DFT results

## H7K2V (space group P3m1, trigonal)
PBEsol results
ΔH_f: 0.00 eV/atom

## Ta9Re2Ni2C7 (space group I4/mmm)
r²SCAN results
ΔH_f: -0.59 eV/atom